DFT results

Q: What does PET-OMat-S (machine-learned potential) give for the point defect Bi_S× (3-fold site) in BiMnS₂Br in C2/m (30-atom supercell, referenced to the pure elements) (remark: not the ground state)?
A: The formation energy E_f is 1.86 eV.

Q: What does SevenNet-0 (machine-learned potential) give for the point defect Cd_Zn× (next to 1 Se and 3 Te) in Zn₂Cd₂SeTe₃ in Pm (32-atom supercell, referenced to the pure elements)?
A: The formation energy E_f is 0.08 eV.

Q: What does MACE-MPA-0 (machine-learned potential) give for a neutral Ca-on-Mg antisite (12-fold site) in CaMg6Cu6 in P6/mmm (39-atom cell, from the pure elements)?
A: The formation energy E_f is 1.18 eV.

Q: What does HSE06 give for a neutral H interstitial in V2TaNb2C5 in C2/m (30-atom cell, from the pure elements) (remark: doubtful: it includes the strain energy of another functional's geometry)?
A: The formation energy E_f is 1.68 eV.

Q: What does r²SCAN give for the point defect V_S× in MoRb₄S₄ in P4̄3m (36-atom supercell, referenced to the pure elements)?
A: The formation energy E_f is 3.47 eV.

Q: What does r²SCAN give for the point defect V_Mn× (next to 3 Ge, 10 Mn and 2 Si) in ordered Mn₅Ge₁.₅Si₁.₅ in P6̄2m (32-atom supercell, referenced to the pure elements)?
A: The formation energy E_f is 1.42 eV.

Q: What does SOGGA give for the point defect V_Sn× in Sn₂RuZr₆ in P6̄2m (27-atom supercell, referenced to the pure elements) (remark: doubtful: it includes the strain energy of another functional's geometry)?
A: The formation energy E_f is 4.10 eV.

Q: What does PET-OMat-S (machine-learned potential) give for the point defect V_Se× in NiAs-type MgSe (Se-rich case, periodic cell with 36 atoms)?
A: The formation energy E_f is 4.21 eV.

Task: estimate the MACE-MPA-0 (machine-learned potential) result for a neutral O vacancy (next to 1 Hf) in La4HfZrO10 in Amm2 (48-atom cell, from the pure elements).
Answer: formation energy E_f 5.06 eV

Task: estimate the r²SCAN result for the point defect V_Ca× (site 1 of 3) in Ga₃Ca₅ in Fmmm (Ga-rich case, periodic cell with 32 atoms).
Answer: formation energy E_f 0.74 eV

Task: estimate the HSE06 result for a neutral Pd vacancy in W2Ir9Pd in P4/mmm (48-atom cell, from the pure elements) (remark: doubtful: it includes the strain energy of another functional's geometry).
Answer: formation energy E_f 1.91 eV

Q: What does HSE06 give for the point defect V_U× in Al₃Pd₂U in P6/mmm (36-atom supercell, referenced to the pure elements) (remark: not the ground state; doubtful: it includes the strain energy of another functional's geometry)?
A: The formation energy E_f is 4.28 eV.

Q: What does PBEsol give for a neutral Au vacancy (next to 3 Au, 3 Ga, 3 In and 1 Sn) in Au3InGaSn in P21/m (24-atom cell, from the pure elements)?
A: The formation energy E_f is 0.93 eV.

Task: estimate the PBEsol result for a neutral Zr vacancy (14-fold site) in Zr5Al2Sn in Fmmm (32-atom cell, from the pure elements).
Answer: formation energy E_f 2.72 eV

Task: estimate the MACE-MPA-0 (machine-learned potential) result for the point defect Bi_I× in a sheet of Bi₂O₂BrI (24-atom supercell, referenced to the pure elements).
Answer: formation energy E_f 2.90 eV

Q: What does r²SCAN+rVV10 give for the point defect Zr_Ni× (site 4 of 4) in Ni₉FeZr₂ in P4/mmm (48-atom supercell, referenced to the pure elements) (remark: doubtful: it includes the strain energy of another functional's geometry)?
A: The formation energy E_f is 1.22 eV.

Q: What does rMS-RPBEl give for the point defect V_Hf× in Ir₉Hf₂Sc in P4/mmm (24-atom supercell, referenced to the pure elements) (remark: doubtful: it includes the strain energy of another functional's geometry)?
A: The formation energy E_f is 6.44 eV.

Q: What does rMS-RPBEl give for the point defect Zrᵢ× in In₃Zr₅ in P6₃/mcm (Zr-rich case, periodic cell with 32 atoms) (remark: doubtful: it includes the strain energy of another functional's geometry)?
A: The formation energy E_f is 1.35 eV.

Task: estimate the LDA result for the point defect Al_Sn× in SnAlTi₂ in P4/mmm (32-atom supercell, referenced to the pure elements) (remark: doubtful: it includes the strain energy of another functional's geometry).
Answer: formation energy E_f -0.10 eV

Task: estimate the r²SCAN result for the point defect V_In× (site 2 of 2) in GaInBAs₃ in P1 (24-atom supercell, referenced to the pure elements) (remark: doubtful).
Answer: formation energy E_f 2.04 eV

Task: estimate the r²SCAN+SOC result for the point defect V_Mo× in AuMoZr₂ in P4/mmm (32-atom supercell, referenced to the pure elements).
Answer: formation energy E_f 1.44 eV

Q: What does MACE-MPA-0 (machine-learned potential) give for the point defect V_Cr× in CrTiHf₂N₄ in I4̄m2 (32-atom supercell, referenced to the pure elements)?
A: The formation energy E_f is -0.49 eV.

Q: What does PBEsol give for a neutral Si vacancy (9-fold site) in BaPd6Si4 in P-6m2 (33-atom cell, from the pure elements)?
A: The formation energy E_f is 2.19 eV.

Task: estimate the MACE-MPA-0+D3(BJ) (machine-learned potential) result for the point defect V_Ba× (site 1 of 2) in CaSrBa₂O₄ in P2/m (32-atom supercell, referenced to the pure elements).
Answer: formation energy E_f 4.85 eV